DFT results

Within rev-vdW-DF2, trigonal MoTi<sub>2</sub>S<sub>4</sub>Se<sub>2</sub> in P-3m1, No. 164 (remark: doubtful) is found to have an electronic DOS in a window of about ±0.2 eV centered on the Fermi energy of 0.366 states/eV per atom. In2SnN in P63/mmc was studied in PBEsol, where its mean atomic volume equals 20 Å³/atom. Within HSE06, Hf3Rh in Cmcm is found to have a mean atomic volume of 20 Å³/atom. Within MACE-MPA-0 (machine-learned potential), tetragonal Pd<sub>6</sub>SiSb in P4/mmm, No. 123 (remark: without LO-TO splitting) is found to have a highest Γ-point phonon frequency of 224 1/cm.